ferroelectric orthorhombic HfO2, Lu at the Hf position, charge +1, spin 1, about C1 symmetry, nucleus: Lu with 7 O at 2.13 to 2.39 Å, part of the defect, 2.35 Å from the atom with the most spin / DD-PBE0 on HSE06 geometries (remark: a lower, rearranged state exists; the electron may be partly the host's own; the isotropic part lacks core polarization) / ¹⁷⁵Lu isotropic hyperfine coupling constant A_iso: -6.77 MHz / anisotropic ¹⁷⁵Lu hyperfine constant b (A∥ = a + 2b): 3.87 MHz